Simulation summary

Formula, System, Method, Remark, s-projected atomic spin population (PAW sphere) [electrons], p-orbital spin population in the atom's PAW sphere [electrons], Spin-up minus spin-down d occupation in the atom's PAW sphere [electrons]
underdense amorphous InGaZnO₄ of density 5.24 g/cm³, "In atom (neighbours O at 2.06, 2.10, 2.15 and 2.16 Å; nearest metal Zn at 2.91 Å; 1.86 Å from the defect) at an O vacancy holding one H (charge 0; as H on metal; the missing O was bonded to 1 In and 2 Zn; nearest metals Zn at 1.8 Å, In at 1.9 Å, Zn at 2.1 Å, Zn at 2.5 Å and Zn at 3.2 Å)", LAK on r2SCAN geometries, a learned potential made the glass; this form is never the stable one in HSE06, 0.032, 0.039, 0.018